DFT results

AlAg2ZnBa4 (#25) was studied in DFT (r2SCAN) (remark: doubtful: the cell and its end members may not have kept one structure), where its energy of mixing from Ba4Zn3Al and Ba4Ag3Al in the Pmm2 structure equals 15.44 meV/atom.